We ran PBEsol on La6YCd [Fm-3m] and found that its mean atomic volume is 31.7 Å3/atom.